Simulation summary

amorphous InGaZnO4 of low density (4.75 g/cm³), O atom (bonded to 2 In and 1 Ga; 3.89 Å from the defect) at an O vacancy (charge +2; the missing O was bonded to 3 In; nearest metals In at 2.3 Å, In at 2.5 Å, In at 2.7 Å, Ga at 3.2 Å and Ga at 3.6 Å) by LAK on r2SCAN geometries (remark: such values missed their lab check; a learned potential made the glass) → ¹⁷O C_Q 4.08 MHz